DFT results

WCu (space group P4/mmm) was studied in r2SCAN meta-GGA, where its energy of formation equals 0.4 eV per atom. Zn3MoO6 (space group R3) was studied in RPA@r2SCAN, where its energy of formation equals -1.8 eV per atom. Within DFT-LDA, MoTiCN (space group #157) (remark: doubtful: it includes the strain energy of another functional's geometry) is found to have an energy of formation of -0.8 eV per atom. Within GGA-PBEsol, BiNaS<sub>2</sub> (space group #141) is found to have an energy of formation of -0.8 eV per atom.